Simulation summary

tetragonal BaO2 (001), 16.9 Å film | GGA-PBEsol | IP: 4.40 eV
trigonal Mg6SeTe5 (10-10) (P-3m1, #164), 7.1 Å film | revPBE (remark: doubtful: it includes the strain energy of another functional's geometry) | surface energy γ: 0.62 J m-2
rhombohedral CdZnSnGeO6 (R3, #146), Sn_i[0] center, 40-atom cell, from the pure elements | GGA-PBE | E_form: 2.93 eV
In2Al2As3N (P3m1) | PET-OMat-S (machine-learned potential) (remark: doubtful: the cell and its end members may not have kept one structure) | energy relative to the composition-weighted average of InAlN2 and InAlAs2 in their P3m1 forms: 170.7 meV atom⁻¹
trigonal InGa2As2Sb (11-20) (P3m1, #156), 8.5 Å film | DFT-LDA | IP: 5.00 eV
rhombohedral Cd2SSe (11-20) (R3m, #160), 8.4 Å film | GGA-PBE | IP: 5.83 eV
rhombohedral SnSb2Se2Te2 (R3m, #160) | DFT-LDA | cell volume per atom: 28.3 Å3/atom
monoclinic HfZrSe2Te2 (Pm, #6), freestanding sheet, 3 layers | PBE+D3(BJ) | cleavage energy: 0.50 J m-2
hexagonal Al4P2S3 (11-20) (P-6m2, #187), 11.3 Å film | vdW-DF-cx | DOS near EF (about ±0.2 eV): 0.166 states/eV per atom
tetragonal LiFeP (100) (P4/nmm, #129), 7.3 Å film | r2SCAN meta-GGA (remark: doubtful) | DOS near EF (about ±0.2 eV): 0.612 states/eV per atom
VSi2, (0001) thin film, about 11 Å thick | r2SCAN meta-GGA (remark: doubtful) | E_vac − EF: 4.14 eV
monoclinic GeHfO4 (010) (P2_1/m, #11), 3.9 Å film | GGA-PBEsol | electron affinity (EA): 3.18 eV
orthorhombic In2BrI (Amm2, #38), freestanding sheet, 3 layers | rev-vdW-DF2 (remark: doubtful) | electron affinity (EA): 3.53 eV
rhombohedral HfSiC2 (R3m, #160), La_Hf center, 1 in 7 | r2SCAN meta-GGA | net spin magnetic moment per cell: 0.999 μB | largest local spin magnetic moment μ_spin: 0.390 μB
Hf2ZrCN2 (Imm2), neutral C vacancy, 30-atom cell, from the pure elements | PET-OMat-S (machine-learned potential) | E_form: 2.06 eV
monoclinic Cu2GeS3 (Cc), (010) surface, 11.3 Å film | GGA-PBE | electron affinity (EA): 4.67 eV